{"compound": "pristine Cu(110)", "system": "surface Cu atom (bonded to 7 Cu, and to Si of the adsorbate; level with the adsorbate-free surface's top heavy atom) beside the adsorbed product of the step SiH4 → SiH3* + H*, coverage 0.93 per nm²", "method": "RPBE ΔSCF on r²SCAN+rVV10 geometries", "remark": "its lab check passed, but had no case like this; the product may have lower forms", "E_B(Cu 2p3/2) (E_F = 0, calibrated to one experimental line) [eV]": 932.59, "Cu 2p3/2 CLS relative to the substrate component [eV]": -0.22}